- amorphous SiN:H containing 20 at.% hydrogen (modeled as Si44N62H26), one He atom, TS, bottleneck of a single cell, ring of 8 Si + 8 N, center 1.79 Å from nearest unperturbed host atom, min. contact He–H 1.99 Å: r2SCAN+rVV10 (remark: the glass is a bond-switching model) highest harmonic vibrational wavenumber of the guest in the rigid glass 550 cm⁻¹, 2nd highest harmonic frequency from the guest-only partial Hessian 430 cm⁻¹
- surface step SiCl2OC(CH3)(CHC(CH3)(O))* → SiClOC(CH3)(CHC(CH3)(O))* + Cl* on the Ni/Si-terminated NiSi(111) surface: optB88-vdW//rev-vdW-DF2 (remark: not checked against measurements; the surface itself rearranges) Δ_rE for separately adsorbed species -0.19 eV